Simulation summary

compound; symmetry; system; method; static frequency of the lowest-lying zone-centre optic mode at 300 K by SCPH with a machine-learning interatomic potential [cm-1]
Sc₂N; R3̄m; temperature: 300; PET-OMAD, anharmonic (SCPH), static frequency at 300 K, on a structure that the potential relaxed and DFT didn't; 205
Ti4TaAl3; P4/mmm; temperature: 300; PET-OMat, anharmonic (SCPH), static frequency at 300 K, on a structure that the potential relaxed and DFT didn't; 138
Y₇Pt₃; P6₃mc; temperature: 300; PET-OMat, anharmonic (SCPH), static frequency at 300 K, on a structure that the potential relaxed and DFT didn't; 30
Ti3GaN; Cmcm; temperature: 300; PET-OMAD, anharmonic (SCPH), static frequency at 300 K, on a structure that the potential relaxed and DFT didn't; 127
Cu4HfTe4; I-42m; temperature: 300; PET-OMAD, anharmonic (SCPH), static frequency at 300 K, on a structure that the potential relaxed and DFT didn't; 54
Sc₃RuSi₃; C2/m; temperature: 300; PET-MAD, anharmonic (SCPH), static frequency at 300 K, on a structure that the potential relaxed and DFT didn't; 91
Sc₂BiSe; P6₃/mmc; temperature: 300; PET-OMAD, anharmonic (SCPH), static frequency at 300 K, on a structure that the potential relaxed and DFT didn't; 58